[r2SCAN+D4] K3TeO3F3 [#146] (remark: without LO-TO splitting): highest optical phonon frequency at Γ = 787 cm⁻¹
[SOGGA] AgGeP [#160] (remark: without LO-TO splitting): highest optical phonon frequency at Γ = 437 cm⁻¹
[DFT (PBEsol)] Sn2SiGe5 [#8]: volume = 25.1 Å³/atom
[SevenNet-l3i5 (machine-learned potential)] Pb5S3Se2 [#166], -4.5% strain along [0001], no Poisson relaxation: lowest zone-center optical phonon frequency (negative if imaginary) = 29.73 cm⁻¹
[r2SCAN meta-GGA] SrBa3Ge2Se8 [#6] (remark: doubtful): effective mass of electrons = 0.48 mₑ
[PET-MAD-S 1.6 (machine-learned potential)] PbHf2C MAX phase, biaxial ε∥ = -0.75%, (0001) plane: lowest zone-center optical phonon frequency (negative if imaginary) = 45.33 cm⁻¹
[r2SCAN meta-GGA] CSi3 [#59]: lowest zone-center optical phonon frequency (negative if imaginary) = 153.4 cm⁻¹
[DFT (PBEsol)] Cu2HgSiSe2S2 [Fmm2]: bulk modulus = 76 GPa